First-principles data

Within r2SCAN+D3(BJ), CuC4N2H4Cl2 (space group C2/m) (at 1.5 GPa) is found to have a magnetization M of 0.08 μ_B/atom.

CdGa4O8Zn (space group F-43m) was studied in PBEsol, where its vt (polycrystal) equals 3.195 km s⁻¹ and its Debye characteristic temperature from elastic data equals 480.4 K.

Si2CGe (space group P63mc) was studied in N12, where its volume equals 14.5 A^3/atom.

Within PBEsol, wurtzite MgSe (space group P63mc) is found to have a calculated band gap of 2.52 eV. Measurements on MgSe (zinc blende, F-43m) find a band gap of 4.05 eV (300 K).

Within PET-OMat-S (machine-learned potential), Br6In2KY (space group R3) is found to have an E_form of -1.54 eV/atom.

Se4Tl2Zn (space group P-42m) was studied in r²SCAN, where its electron effective mass equals 0.07 m_e.

Within rVV10, Mo2SSeTe2 (space group R3m) (-2.4% biaxial strain in the (0001) plane) is found to have a calculated band gap of 0.56 eV.

AlY2Zn (space group Imm2) was studied in vdW-DF3-opt1, where its DOS near EF (about ±0.2 eV) equals 0.848 states/eV per atom, its mean Fermi speed equals 2.830 10⁵ m/s and its E − E(Fm-3m) equals 72.49 meV per atom.

Within PBEsol, Sc2TiZn3 (space group Cmmm) is found to have an E_form of -0.29 eV/atom.

Within B3LYP, MgCdS2 (space group P-4m2) (-2.4% biaxial strain in the (001) plane) is found to have a calculated smallest valence-to-conduction band gap at the same k-point of 3.436 eV.

CsFRb2Te (space group P4/mmm) was studied in PBEsol+D3(BJ), where its volume equals 32.7 A^3/atom.

ScGe2SbTe5 (space group Cm) was studied in PBEsol (remark: doubtful), where its direction-averaged optical dielectric constant equals 41.02 and its static refractive index n(0) averaged over directions equals 6.404.